Computed values

Q: What does PBEsol+DMFT give for VNiSb (P6₃/mmc, hexagonal)?
A: The largest long-lived d-shell local moment in the paramagnetic state is 1.233 Bohr magnetons, the maximum equal-time d-shell moment is 2.255 Bohr magnetons and the QP mass enhancement is 2.217.

Task: estimate the PBEsol+DMFT result for NiGa₂S₄ (C2/m, monoclinic) (biaxially strained by -4.5% in the (001) plane, cell otherwise fixed).
Answer: largest long-lived d-shell local moment in the paramagnetic state 0.985 Bohr magnetons and maximum equal-time d-shell moment 1.293 Bohr magnetons

Task: estimate the PBEsol+DMFT result for Mo₃RhPt₂ (P3m1, trigonal).
Answer: largest long-lived d-shell local moment in the paramagnetic state 0.130 Bohr magnetons, maximum equal-time d-shell moment 1.778 Bohr magnetons and QP mass enhancement 1.108

Q: What does PBEsol+DMFT give for HgMn₆Te₇ (I4̄m2, tetragonal)?
A: The largest long-lived d-shell local moment in the paramagnetic state is 4.820 Bohr magnetons and the maximum equal-time d-shell moment is 4.838 Bohr magnetons.